r2SCAN+rVV10 gives CuNpBr6 [C2] a formation energy of -1.13 eV per atom.
r2SCAN gives Ni2PtAl3 [P4/mmm] a mean Bader charge (Ni) of -1.81 e, a mean Bader charge (Pt) of -2.16 e and a mean Bader charge (Al) of 1.93 e.
r2SCAN predicts that Mg2In8Sn [C2/m] has a formation energy of -0.02 eV per atom.
r2SCAN gives TlNpNbO6 [P-31c] a magnetic moment of 0.11 μB per atom.
r2SCAN+U+rVV10 gives K2Cu2MnCl6 [C2/m] a mean Bader charge (K) of 0.88 e, a mean Bader charge (Cu) of 0.59 e, a mean Bader charge (Mn) of 1.45 e and a mean Bader charge (Cl) of -0.73 e.
r2SCAN+rVV10 gives La3GaI3 [I4132] an electrons per atom (filled shells, Ga 4p) of 2.4, a band centre from the Fermi level (filled shells, Ga 4p) of -0.84 eV, an electrons per atom (filled shells, I 5p) of 5.2 and a band centre from the Fermi level (filled shells, I 5p) of -4.56 eV.
HSE06 predicts that CsLiFeCl4 [P-1] has a calculated least direct gap of 3.94 eV.
r2SCAN gives Na2CaLaF8 [Pmmm] a spin polarisation of current of -100 %.